{"formula": "CaCl2", "sg": "#29", "xc": "r2SCAN, at 0 K, by one route", "spontaneous electric polarisation (P_s) [μC/cm2]": 13.8}
{"formula": "TiO3H2", "sg": "#46", "xc": "r2SCAN+rVV10, at 0 K, by one route", "spontaneous electric polarisation (P_s) [μC/cm2]": 53.2}
{"formula": "MoO3·H2O", "sg": "#1", "xc": "r2SCAN+D4, at 0 K, by one route", "spontaneous electric polarisation (P_s) [μC/cm2]": 34.6}
{"formula": "SbF3", "sg": "#41", "xc": "r2SCAN, at 0 K, by one route", "spontaneous electric polarisation (P_s) [μC/cm2]": 35.4}
{"formula": "CuI3", "sg": "#8", "xc": "r2SCAN+rVV10, at 0 K, by one route", "spontaneous electric polarisation (P_s) [μC/cm2]": 28.1}
{"formula": "YLi3F6", "sg": "#146", "xc": "r2SCAN, at 0 K, by one route", "spontaneous electric polarisation (P_s) [μC/cm2]": 43.9}
{"formula": "K2TiOF4", "sg": "P4mm", "xc": "r2SCAN+rVV10, at 0 K, by one route", "spontaneous electric polarisation (P_s) [μC/cm2]": 14.7}
{"formula": "TiAlRbO4", "sg": "#5", "xc": "r2SCAN, at 0 K, by one route", "spontaneous electric polarisation (P_s) [μC/cm2]": 0.0}